MACE-MPA-0 (machine-learned potential) run on HfN3Ti2 (No. 164), (10-10) facet, 5.3 Å film finished: surface energy = 2.60 J/m²